Computed values

CoFeCaB2 (I-4m2) by r2SCAN meta-GGA -> log-log slope of magnetic moment versus volume 0.37, bulk modulus of elasticity 98.6 GPa
CrTi4Sb2 (I4/mcm) by r2SCAN meta-GGA -> log-log slope of magnetic moment versus volume 15.8, bulk modulus of elasticity 77.8 GPa
CoFeZr (Imma) by r2SCAN meta-GGA -> log-log slope of magnetic moment versus volume 1.38, bulk modulus of elasticity 147 GPa
InCoLa (C2/m) by r2SCAN meta-GGA -> log-log slope of magnetic moment versus volume 2.68, bulk modulus of elasticity 59.1 GPa
Ruddlesden-Popper Cu2K3F7 by r2SCAN meta-GGA -> log-log slope of magnetic moment versus volume 0.11, bulk modulus of elasticity 59.6 GPa
Cu2Pt2Ni3 (C2/m) by r2SCAN meta-GGA -> log-log slope of magnetic moment versus volume 1.39, bulk modulus of elasticity 200 GPa
Ca8MgGa2 (Immm) by r2SCAN meta-GGA -> log-log slope of magnetic moment versus volume -2.05, bulk modulus of elasticity 22.8 GPa
AlZnHfSc (P4mm) by r2SCAN meta-GGA -> log-log slope of magnetic moment versus volume 4.05, bulk modulus of elasticity 99.9 GPa
ZrTi5Mn4 (P4/mmm) by r2SCAN meta-GGA -> log-log slope of magnetic moment versus volume 5.83, bulk modulus of elasticity 94.1 GPa
InPt2Gd (P63/mmc) by r2SCAN meta-GGA -> log-log slope of magnetic moment versus volume 0.06, bulk modulus of elasticity 130 GPa
La6InSn2 (P-62m) by r2SCAN meta-GGA -> log-log slope of magnetic moment versus volume 0.32, bulk modulus of elasticity 43.6 GPa
VPdPtAu (P4mm) by r2SCAN meta-GGA -> log-log slope of magnetic moment versus volume 2.15, bulk modulus of elasticity 177 GPa
CoCrAs (Pnma) by r2SCAN meta-GGA -> log-log slope of magnetic moment versus volume 1.18, bulk modulus of elasticity 126 GPa
CaCu3Ni4O12 (Im-3) by r²SCAN+U -> log-log slope of magnetic moment versus volume 2.49, bulk modulus of elasticity 192 GPa
GaV4Ti (Cmmm) by r2SCAN meta-GGA -> log-log slope of magnetic moment versus volume 4.02, bulk modulus of elasticity 124 GPa
NbHfO4 (P21/c) by r2SCAN meta-GGA -> log-log slope of magnetic moment versus volume 0.29, bulk modulus of elasticity 234 GPa
Ti2Sc2CSb2 (I4/mmm) by r2SCAN meta-GGA -> log-log slope of magnetic moment versus volume 9.99, bulk modulus of elasticity 92.9 GPa
La2TiPt4Ga3 (P-4m2) by r2SCAN meta-GGA -> log-log slope of magnetic moment versus volume 2.25, bulk modulus of elasticity 120 GPa
Ba2NiPt4Sb3 (P-4m2) by r2SCAN meta-GGA -> log-log slope of magnetic moment versus volume 0.94, bulk modulus of elasticity 95.6 GPa
Co2MnTe6 (C2/m) by r²SCAN+rVV10 -> log-log slope of magnetic moment versus volume 0.45, bulk modulus of elasticity 37.7 GPa
CaFe6As4 (P-6m2) by r2SCAN meta-GGA -> log-log slope of magnetic moment versus volume 0.95, bulk modulus of elasticity 80.9 GPa
AgLa2 (P4/mmm) by r2SCAN meta-GGA -> log-log slope of magnetic moment versus volume 5.79, bulk modulus of elasticity 33.8 GPa
γ′-Co3Ti by r2SCAN meta-GGA -> log-log slope of magnetic moment versus volume 1.17, bulk modulus of elasticity 200 GPa
GaRu3V2 (P4/mmm) by r2SCAN meta-GGA -> log-log slope of magnetic moment versus volume 8.07, bulk modulus of elasticity 248 GPa
Sc5Si2Te2 (Cmce) by r2SCAN meta-GGA -> log-log slope of magnetic moment versus volume 1.18, bulk modulus of elasticity 75.5 GPa
CdAuCe (P-62m) by r2SCAN meta-GGA -> log-log slope of magnetic moment versus volume 0.83, bulk modulus of elasticity 72.7 GPa
In4PdSc5 (P4/mmm) by r2SCAN meta-GGA -> log-log slope of magnetic moment versus volume -0.11, bulk modulus of elasticity 76.9 GPa
PdV2Ti (Ama2) by r2SCAN meta-GGA -> log-log slope of magnetic moment versus volume 4.34, bulk modulus of elasticity 148 GPa
Co4BaB4 (P42/n) by r2SCAN meta-GGA -> log-log slope of magnetic moment versus volume 1.39, bulk modulus of elasticity 176 GPa
Fe3ScB2 (P6/mmm) by r2SCAN meta-GGA -> log-log slope of magnetic moment versus volume 1.35, bulk modulus of elasticity 196 GPa
IrTiSr3O7 (I4mm) by r2SCAN meta-GGA -> log-log slope of magnetic moment versus volume 1.06, bulk modulus of elasticity 158 GPa
TaVMoO6 (P-31c) by r²SCAN+U -> log-log slope of magnetic moment versus volume 0.26, bulk modulus of elasticity 223 GPa